aluminum selenite (P6<sub>3</sub>/m, hexagonal), (10-11) surface, terminated by a half-occupied layer of O over Se, from the bulk band edges by HSE06 -> ionization energy 8.12 eV
NiCu<sub>4</sub>Si<sub>2</sub>S<sub>7</sub> (P1, triclinic), (-111) surface, terminated by Cu over S and SiS, from the bulk band edges by HSE06 -> ionization energy 6.02 eV
Ge5Si11 (P1), (010) surface, ending in Si over Ge, Si, Si and Ge, from the bulk band edges by r2SCAN -> ionization energy 4.61 eV
BeCd<sub>2</sub>O<sub>3</sub> (Cmc2<sub>1</sub>, orthorhombic), (110) surface, terminated by O over Cd, from the bulk band edges by HSE06 -> ionization energy 6.13 eV
half-Heusler yttrium palladium bismuthide, (100) surface, terminated by YBi over Pd, from the bulk band edges by HSE06 -> ionization energy 3.33 eV
zirconium titanate (P2/c, monoclinic), (010) surface, terminated by 2 O over Zr, from the bulk band edges by HSE06 -> ionization energy 8.97 eV
triclinic stannous pyrophosphate, (001) surface, terminated by Sn over O, from the bulk band edges by r2SCAN -> ionization energy 6.48 eV
FeYSr<sub>3</sub>O<sub>6</sub> (R-3c, rhombohedral), (11-20) surface, terminated by 2 Sr over 2 O, from the bulk band edges by HSE06 -> ionization energy 4.13 eV
Ge<sub>2</sub>TeS (P2<sub>1</sub>/m, monoclinic), (10-1) surface, terminated by Ge over S, from the bulk band edges by r2SCAN -> ionization energy 4.43 eV
orthoferrite TmFeO<sub>3</sub>, (001) surface, terminated by 2 O over O, from the bulk band edges by r2SCAN+U (remark: 4f levels left out) -> ionization energy 6.04 eV
beta-bismuth trifluoride, (010) surface, terminated by F over BiF, from the bulk band edges by r2SCAN -> ionization energy 8.68 eV
CaYCuTe3 (P21/m), (10-1) surface, ending in Ca over Te, from the bulk band edges by HSE06 -> ionization energy 4.19 eV
C<sub>14</sub>H<sub>18</sub>O<sub>12</sub>S<sub>2</sub>Zn (P-1, triclinic), (021) surface, terminated by H (out of C<sub>2</sub>HO<sub>3</sub>) over H (out of 3 H), O, 3 H, 2 H (out of 3 H), C<sub>2</sub>O<sub>3</sub> (out of C<sub>2</sub>HO<sub>3</sub>) and C<sub>2</sub>HO, from the bulk band edges by HSE06 -> ionization energy 6.55 eV
Al2TeSe2 (I41md), (110) surface, ending in half a plane of Se over Al, from the bulk band edges by HSE06 -> ionization energy 6.01 eV
Al<sub>3</sub>GaP<sub>4</sub> (P-43m, cubic), (100) surface, terminated by Ga (out of GaAl) over 2 P, from the bulk band edges by r2SCAN -> ionization energy 5.52 eV
InCa<sub>3</sub>N<sub>3</sub> (Cmcm, orthorhombic), (010) surface, terminated by In over Ca<sub>2</sub>N<sub>3</sub>, from the bulk band edges by HSE06 -> ionization energy 3.92 eV
PbC2O4·2H2O (Pnma), (010) surface, ending in 2 O over CH2, from the bulk band edges by HSE06 -> ionization energy 7.58 eV
Al<sub>2</sub>Fe<sub>3</sub>Si<sub>3</sub> (P-1, triclinic), (10-1) surface, terminated by FeAl over Si, from the bulk band edges by HSE06 -> ionization energy 4.24 eV
Ba3MnSn2O9 (P-3m1), (10-10) surface, ending in half a plane of O over BaSnO, 2 O and BaSnO, from the bulk band edges by r2SCAN+U -> ionization energy 6.53 eV
K3HoV2O8 (P-3m1), (01-12) surface, ending in O over KO, from the bulk band edges by r2SCAN (remark: 4f levels left out) -> ionization energy 6.80 eV
FeSi-type RuGe, (110) surface, terminated by Ge over RuGe, from the bulk band edges by r2SCAN -> ionization energy 5.03 eV
neodymium oxyhydride (P4/nmm, tetragonal), (100) surface, terminated by Nd<sub>2</sub>H<sub>2</sub>O<sub>2</sub> over HO, from the bulk band edges by r2SCAN (remark: 4f levels left out) -> ionization energy 4.10 eV
calcium tantalum oxynitride (Pmc2<sub>1</sub>, orthorhombic), (100) surface, terminated by N over Ta, from the bulk band edges by r2SCAN -> ionization energy 5.66 eV
6-manganese tetraphosphide, (010) surface, terminated by MnP<sub>4</sub> over MnP<sub>2</sub>, from the bulk band edges by HSE06 -> ionization energy 5.57 eV
W<sub>2</sub>Se<sub>3</sub>S (P-6m2, hexagonal), (0001) surface, terminated by S over W, from the bulk band edges by HSE06 -> ionization energy 5.29 eV
YAlGeO5 (Pbam), (100) surface, ending in half a plane of Al2O2 over 2 O, from the bulk band edges by HSE06 -> ionization energy 7.26 eV
LiSiB<sub>6</sub> (Cmce, orthorhombic), (010) surface, terminated by Li over Si, from the bulk band edges by HSE06 -> ionization energy 6.31 eV
barium nitridoborate (P2<sub>1</sub>2<sub>1</sub>2<sub>1</sub>, orthorhombic), (011) surface, terminated by a half-occupied layer of Ba<sub>2</sub>N<sub>2</sub> over Ba, from the bulk band edges by HSE06 -> ionization energy 3.45 eV
AlY<sub>2</sub>F<sub>9</sub> (P-3m1, trigonal), (0001) surface, terminated by a half-occupied layer of F over Al, from the bulk band edges by r2SCAN -> ionization energy 11.45 eV
Nb2SiSe4 (P21/c), (001) surface, ending in 2 Se over Nb2Si, from the bulk band edges by r2SCAN+rVV10 -> ionization energy 4.78 eV
Rh<sub>2</sub>SrO<sub>4</sub> (Pmmn, orthorhombic), (001) surface, terminated by a half-occupied layer of Rh over Sr, from the bulk band edges by r2SCAN -> ionization energy 4.18 eV
cesium bismuth bromide perovskite, (0001) surface, terminated by CsBr<sub>3</sub> over Bi, from the bulk band edges by HSE06 -> ionization energy 6.50 eV